{"formula": "ferroelectric orthorhombic hafnium oxide", "case": "defect pair of a Ta-for-Hf substitution and a Sr-for-Hf substitution (Ta_Hf–Sr_Hf), charge -2, spin 1/2, about C1 symmetry, nucleus: Sr with 8 O at 2.27 to 3.05 Å, part of the defect, 3.7 Å from the atom with the most spin", "xc": "HSE06", "remark": "the electron may be partly the host's own", "local spin population from Voronoi analysis [electrons]": 0.000}